DFT results

Calculations on an O atom (neighbours Ga at 1.90 Å (which has 5 O), Zn at 1.98 Å (3 O), In at 2.19 Å (4 O), In at 2.42 Å (4 O); 2.84 Å from the defect) at an O vacancy (charge +1; the missing O was bonded to 2 In, 1 Ga and 1 Zn; nearest metals Zn at 2.2 Å, In at 2.2 Å, In at 2.4 Å, Ga at 2.8 Å and Zn at 3.2 Å) in amorphous InGaZnO4 with LAK on r2SCAN geometries (remark: a learned potential made the glass; it may ionize in a larger cell; this form is never the stable one in HSE06) yield an integrated s spin density within the atom's PAW sphere of 0.012 electrons and a l = 1 projected spin population in the atom's PAW augmentation sphere of 0.059 electrons.